compound, system, functional, remark, "lowest segregation energy, referenced to a substitutional site in bulk RhAl (negative values favour segregation) [eV]"
Ge→Rh substitution (Ge in place of Rh) at the Σ3 (112)[1-10] symmetric tilt GB in CsCl-structure RhAl, area per solute atom of 0.87 nm², DFT-r2SCAN, not checked against measurements, -1.30